GGA-PBEsol run on monoclinic ScIn2AlGaN5 in Cm (remark: doubtful) finished: hole effective mass (harmonic mean over directions) = 0.602 m₀
HSE12s run on monoclinic Ge7Si4C in Cm, neutral germanium monovacancy (site 6 of 7), 36-atom host supercell finished: DOS near EF (about ±0.4 eV) = 0.172 states/eV per atom
r²SCAN run on orthorhombic La3LuNi4Sn2 intermetallic in Amm2 finished: volume = 21.5 Å3/atom
HSE run on tetragonal LaPd4Sn2 intermetallic in P42/mnm, (001) surface plane, 6.3-Å-thick slab finished: DOS near EF (about ±0.2 eV) = 0.630 states/eV per atom
BEEF-vdW run on Ca5Ir3O12 in P-62m, P substituting for O (5-fold site), 1 in 24 (remark: doubtful: the average over energy may be far from the value at the Fermi level itself, and can even change the other way) finished: DOS near EF (about ±0.4 eV) = 0.533 states/eV per atom
r2SCAN+SOC run on orthorhombic Zr3Ga5 intermetallic in Cmcm, (110) surface plane, 11.0-Å-thick slab finished: DOS near EF (about ±0.2 eV) = 0.560 states/eV per atom
TM run on orthorhombic ZrMoGe (zirconium molybdenum germanide) in Pnma, (010) surface plane, 3.5-Å-thick slab finished: DOS near EF (about ±0.2 eV) = 0.681 states/eV per atom
GGA-PBEsol run on trigonal BaLaPd2Sb2 (barium lanthanum palladium antimonide) in P-3m1, neutral palladium monovacancy, relative to the pure elements, supercell of 24 atoms finished: formation enthalpy = 1.20 eV
r2SCAN+D3(BJ) run on rhombohedral HfTe2 (hafnium(IV) telluride) in R-3m, nanosheet, 1L finished: E_vac − EF = 4.76 eV
GGA-PBEsol run on tetragonal Nb2W intermetallic in I4/mmm, (001) surface plane, 14.6-Å-thick slab finished: DOS near EF (about ±0.2 eV) = 1.101 states/eV per atom
rVV10 run on orthorhombic W3VS6Se2 in Imm2, phosphorus at the sulfur position (next to 3 W), 1/12 substitution finished: substitution energy = 1.86 eV
HISS run on (11-20)-oriented hexagonal CaBSi surface in P-6m2, 8.8-Å-thick slab (remark: doubtful) finished: E_vac − EF = 3.54 eV
r²SCAN run on monoclinic Ti2HgBr4 (titanium mercury bromide) in C2/m, (010) surface plane, 5.2-Å-thick slab finished: γ_surf = 0.22 J m⁻²
PBEsol+SOC run on orthorhombic MnAl2Ge (manganese aluminum germanide) in Cmcm, (001) surface plane, 3.9-Å-thick slab finished: net magnetization = 0.07 μB/atom
GGA-PBEsol run on Au2InGa2 in P63/mmc, neutral Ga-on-In antisite, 30-atom cell finished: DOS near EF (about ±0.4 eV) = 0.323 states/eV per atom
PBEsol+DMFT run on hexagonal Y3FeAl3Sn2 intermetallic in P-62m, neutral iron on the tin site, 27-atom host supercell finished: maximum PM-phase persistent d-shell moment = 1.292 μB, maximum short-time (τ = 0) d-shell moment = 2.080 μB
mBEEF run on trigonal TiPdGe (titanium palladium germanide) in P31m, tantalum at the titanium position, 1/9 substitution (remark: doubtful: it includes the strain energy of another functional's geometry) finished: substitution energy = 1.05 eV
HSE run on trigonal LaAuAsH in P3m1, germanium at the arsenic position, 1/8 substitution finished: calculated largest gap near EF = 0.442 eV, calculated energy separation between the highest filled and lowest empty states = 0.000 eV
r²SCAN run on A15 Ta3Au, cobalt at the gold position, 1/8 substitution finished: DOS near EF (about ±0.4 eV) = 1.048 states/eV per atom
HISS+SOC run on (11-20)-oriented rhombohedral CaZnSbH surface in R-3m, 6.5-Å-thick slab finished: electron affinity χ = 3.28 eV
r²SCAN run on Heusler ScAg2In, gold at the silver position, 1/16 substitution finished: substitution energy = -0.77 eV
HSEsol+SOC run on trigonal BaAl2Ti2O8 (barium aluminum titanium oxide) in P-3, (10-11) surface plane, 12.3-Å-thick slab finished: electron affinity χ = 1.80 eV
optB88-vdW run on monoclinic Au3Ag2Zn2 intermetallic in C2/m, (001) surface plane, 18.9-Å-thick slab (remark: doubtful: it includes the strain energy of another functional's geometry) finished: γ_surf = 1.61 J m⁻²
rVV10 run on monoclinic InGaSSe in C2/m, arsenic at the sulfur position, 1/6 substitution (remark: doubtful) finished: total magnetization of the cell = 0.333 μB, largest on-site spin moment = 0.087 μB
HSE run on trigonal La3Al5SnO14 (lanthanum aluminum tin oxide) in P321 finished: calculated density = 5.091 g cm⁻³, average nearest-neighbour interatomic distance = 1.860 Å, lattice constant a = 8.168 Å, c-axis lattice parameter = 5.048 Å, average distance between Al and its 4 nearest neighbours = 1.767 Å
MACE-MPA-0 (machine-learned potential) run on orthorhombic TaNb2Ge6 (tantalum niobium germanide) in C222, (001) surface plane, 20.2-Å-thick slab finished: γ_surf = 1.42 J m⁻²
r²SCAN run on tetragonal WRh intermetallic in P4/mmm, (101) surface plane, 8.9-Å-thick slab finished: E_vac − EF = 5.08 eV
GGA-PBEsol run on Zr2TaFe intermetallic, (110) slab, approx. thickness 9 Å, Mn instead of the outermost Fe finished: DOS near EF (about ±0.2 eV) = 0.993 states/eV per atom
optB88-vdW run on trigonal Hf5S3Se5Te2 in P3m1, iodine at the selenium position (site 2 of 5), 1/15 substitution (remark: doubtful: it includes the strain energy of another functional's geometry) finished: substitution energy = 0.49 eV
r2SCAN+rVV10 run on ε-iron monosilicide in P213, tin at the iron position, 1/16 substitution (remark: doubtful: the cell isn't fully relaxed) finished: substitution energy = 3.65 eV
r²SCAN run on orthorhombic InAlB2N4 in Pmm2, neutral nitrogen monovacancy (next to 1 Al, 2 B and 1 In), 32-atom host supercell finished: average outward movement of the atoms coordinating the defect site = 0.135 Å, displacement d_max of the most displaced host atom = 0.702 Å
HISS+SOC run on tetragonal MoNi4 intermetallic in I4/m, (101) surface plane, 11.9-Å-thick slab (remark: doubtful: it includes the strain energy of another functional's geometry) finished: γ_surf = 2.92 J m⁻²